r2SCAN+rVV10 with HSE06 band edges run on C4H8Li2O8 [#2], substitutional F on the O site (F_O), atomic position 2i: 0.34, 0.23, 0.47 finished: ZPL position for hole capture by a center of charge 0 = 3.70 eV, relaxation energy for hole capture in charge state 0 = 2.01 eV, average phonon energy for hole capture in charge state 0 = 117 meV, lower bound on the HR factor for hole capture at charge 0 = 17.2, ΔEb (classical, nonradiative hole capture, q = 0) = 0.35 eV, peak photon energy emitted if hole capture by the 0 charge state is radiative = 1.69 eV
r2SCAN with HSE06 band edges run on wurtzite-derived magnesium germanium nitride, interstitial Ge (Ge_i) finished: ZPL position for hole capture by a center of charge 0 = 2.75 eV, relaxation energy for hole capture in charge state 0 = 1.83 eV, peak photon energy emitted if hole capture by the 0 charge state is radiative = 0.92 eV, spectral width of the emission at T = 300 K (h⁺ capture, initial q = 0) = 0.76 eV